[CCSD(T)//ωB97X-D3(BJ)] Rh(PF3)⁻ + Cl dissociation channel of electron attachment to an isolated RhCl(PF3) molecule (remark: not checked against measurements; a ground state's spin is unsure): reaction threshold energy from thermochemistry at 0 K = 1.58 eV